Computed values

Q: What does a learned potential, on a structure that the potential relaxed and DFT didn't give for KTi2SbO6 (R3)?
A: The volume after relaxation with a machine-learning interatomic potential instead of DFT is 14.82 Å³ per atom, the energy of formation ΔE<sub>f</sub> from a machine-learned interatomic potential at the geometry optimized with that potential rather than DFT is -2.634 eV per atom and the MLP-predicted formation energy with respect to competing phases for a structure relaxed by the MLP only, without DFT is 55 meV per atom.

Q: What does DFT (r2SCAN) give for Ca<sub>5</sub>Y<sub>3</sub>Cu<sub>8</sub>O<sub>16</sub> (P4/mmm, tetragonal)?
A: The bulk modulus K is 146 GPa.

Task: estimate the r²SCAN+rVV10 result for Ca<sub>7</sub>Ge<sub>4</sub>Cl<sub>28</sub> (P-1, triclinic).
Answer: shear modulus G 6 GPa and Young's modulus E 15 GPa

Q: What does DFT (r2SCAN) give for ordered Sr<sub>0.5</sub>Ca<sub>0.5</sub>NiH<sub>3</sub> (Fm-3m, cubic)?
A: The minimum plasma energy over polarizations is 5.05 eV, the middle principal plasma frequency normalised by the highest is 1, the flat-surface solar absorptance is 42 %, the luminous transmittance in daylight (200 nm film) is 5 %, the localised surface plasmon Q factor (−ε<sub>1</sub>/ε<sub>2</sub>) for 555 nm light is 0.00 and the reflectance at 555 nm is 12 %.

Q: What does DFT (r2SCAN) give for SrPbLa₂Ni₂Ru₂O₁₂ (No. 1)?
A: The maximum local magnetic moment is 1.61 μ_B and the magnetic energy difference ΔE = E<sub>other</sub> − E<sub>FM</sub> (lowest-energy other order) is -30 meV per magnetic atom.

Q: What does DFT (r2SCAN) give for CaZnAlGe<sub>2</sub> (P3m1, trigonal)?
A: The bulk modulus K is 60 GPa.

Q: What does DFT (r2SCAN) give for HfSb (P2<sub>1</sub>3, cubic)?
A: The density is 11.29 g cm⁻³, the energy above the lowest-energy combination of other phases is 12 meV per atom, the cohesive energy per atom is 5.07 eV per atom and the Fermi-level density of states is 0.40 per eV per atom.

Q: What does isotropic Eliashberg theory in r²SCAN give for Sc6Zr2C6NH (Fm-3m) (spin-orbit: if heavy)?
A: The r2SCAN-based isotropic Migdal–Eliashberg critical temperature corrected for spin-orbit interaction where applicable is 4.5 K.

Task: estimate the DFT (r2SCAN) result for SrNi<sub>3</sub>Sb<sub>2</sub>As (P4<sub>2</sub>/mmc, tetragonal).
Answer: E<sub>f</sub> -0.39 eV per atom

Task: estimate the DFT (r2SCAN) result for Bi12TiO20 (I23).
Answer: density 8.96 g cm⁻³, energy above the lowest-energy combination of other phases -8 meV per atom and cohesive energy per atom 4.18 eV per atom
In experiments on it, the density is 9.1 g/cm³ (sillenite, single crystal, pycnometry).

Task: estimate the hybrid DFT (HSE06) result for Li<sub>2</sub>SrZr<sub>2</sub>N<sub>4</sub> (R-3m, rhombohedral).
Answer: magnetization M 0.00 μB per atom

Q: What does DFT (r2SCAN) give for LaYO<sub>2</sub>Te (I4mm, tetragonal) (temperature: 300, grain: 20)?
A: The κ<sub>ph</sub> ∥ c (300 K, BTE, r2SCAN) is 2.45 W/mK.

Q: What does r²SCAN+rVV10 give for CdSnSe<sub>3</sub> (C222<sub>1</sub>, orthorhombic)?
A: The shear modulus G is 12 GPa and the Young's modulus E is 30 GPa.

Task: estimate the DFT (r2SCAN) result for B22P3Se4 (P-3m1).
Answer: bulk modulus K 66 GPa

Q: What does DFT (r2SCAN) give for BaCe<sub>2</sub>O<sub>2</sub>Te<sub>2</sub> (I4/mmm, tetragonal) (remark: the magnetic order is undecided)?
A: The maximum local magnetic moment is 0.92 μ_B and the J<sub>s</sub> is 0.13 T.

Task: estimate the linear response in r²SCAN result for TcRu2RhB4 (P-6m2) (spin-orbit: if heavy).
Answer: electron-phonon mass enhancement parameter λ at the r2SCAN level, after any spin-orbit coupling correction 0.30

Q: What does r²SCAN+rVV10 give for MoSCl (F-43m, cubic) (temperature: 300)?
A: The maximum directional lattice thermal conductivity at 300 K from the Boltzmann transport equation with r2SCAN is 7.98 W/mK, the average lattice thermal conductivity κ<sub>L</sub> at 300 K without isotope scattering (Boltzmann transport equation, r2SCAN) is 8.29 W/mK, the proportion of heat-carrying phonon scattering due to four-phonon interactions in an r2SCAN BTE calculation at 300 K is 2.2 %, the MFP below which phonons contribute 50% of κ<sub>lat</sub> at 300 K (r²SCAN, BTE) is 71.6 nm, the r2SCAN phonon thermal conductivity in the a direction at 300 K from Boltzmann transport theory is 7.98 W/mK and the b-axis lattice thermal conductivity at 300 K from the Boltzmann transport equation with r2SCAN is 7.98 W/mK.

Task: estimate the r²SCAN+rVV10 result for Zn2Sn2As3P (C2).
Answer: magnetization M 0.00 μB per atom

Task: estimate the hybrid DFT (HSE06) result for AlGeO<sub>3</sub> (P-31m, trigonal).
Answer: computed minimum direct band gap 5.04 eV, density 4.21 g cm⁻³ and energy above the lowest-energy combination of other phases 6 meV per atom

Task: estimate the r²SCAN+rVV10 result for BeSnTe<sub>2</sub> (P3m1, trigonal).
Answer: E<sub>f</sub> -0.25 eV per atom

Q: What does DFT (r2SCAN) give for TlBaLaSi<sub>3</sub>O<sub>9</sub> (P-1, triclinic)?
A: The electronic dielectric constant is 3.25, the lowest Γ-point optical vibrational wavenumber is 28 cm^-1 and the highest zone-centre vibrational frequency including the LO shift is 1070 cm^-1.

Task: estimate the r²SCAN+rVV10 result for La<sub>2</sub>BiTe<sub>3</sub> (Pccm, orthorhombic).
Answer: density 7.46 g cm⁻³, energy above the lowest-energy combination of other phases 21 meV per atom, cohesive energy per atom 4.61 eV per atom and Fermi-level density of states 0.14 per eV per atom

Q: What does r²SCAN+rVV10 give for SnAs<sub>2</sub> (Pbam, orthorhombic)?
A: The shear modulus G is 14 GPa and the Young's modulus E is 35 GPa.

Task: estimate the DFT (r2SCAN) result for Sr<sub>2</sub>LaCu<sub>2</sub>Si<sub>2</sub>S (R-3m, rhombohedral).
Answer: volume 23.4 Å³ per atom

Q: What does r²SCAN+rVV10 with the gap of HSE06, with independent particles give for Bi<sub>2</sub>PdGeSb<sub>2</sub>O<sub>12</sub> (P312, trigonal)?
A: The extinction coefficient κ of the film at a wavelength of 193 nm is 1.26 and the thin-film refractive index (n) at λ = 193 nm is 2.19.

Q: What does DFT (r2SCAN) give for LiAlSi<sub>7</sub>As<sub>2</sub> (P6<sub>3</sub>mc, hexagonal)?
A: The shear modulus G is 40 GPa and the Young's modulus E is 100 GPa.

Q: What does r²SCAN+rVV10 give for the (211) cubic antiperovskite Ba<sub>3</sub>SnO surface?
A: The vacuum work function is 2.15 eV.

Task: estimate the DFT (r2SCAN) result for antifluorite diberyllium boride.
Answer: density 2.01 g cm⁻³, energy above the lowest-energy combination of other phases 106 meV per atom, cohesive energy per atom 4.54 eV per atom and Fermi-level density of states 0.24 per eV per atom
Experimentally, it has a density of 1.89 g/cm³ (theoretical density).

Q: What does DFT (r2SCAN) give for CrZn<sub>7</sub> (Fm-3m, cubic)?
A: The volume is 14.1 Å³ per atom.

Task: estimate the r²SCAN+rVV10 result for Mg<sub>3</sub>W<sub>3</sub>Si<sub>4</sub>O<sub>10</sub>S<sub>6</sub>F<sub>2</sub> (Cm, monoclinic).
Answer: density 4.82 g cm⁻³, energy above the lowest-energy combination of other phases 9 meV per atom and cohesive energy per atom 5.99 eV per atom

Q: What does r²SCAN, from the Fermi surface give for Ag4CdSn (Amm2)?
A: The average unscreened plasma frequency is 7.15 eV.

Task: estimate the r²SCAN+U result for PbCoGeO<sub>4</sub> (P6<sub>3</sub>, hexagonal).
Answer: volume 15.4 Å³ per atom